r2SCAN meta-GGA predicts that orthorhombic Cu2V2O7 (copper pyrovanadate) (Fdd2, No. 43) has a net moment of 0.00 μB/atom.

r2SCAN meta-GGA gives orthorhombic SnAg2SeS2 (Cmc2_1, No. 36) a net moment of 0.00 μB/atom.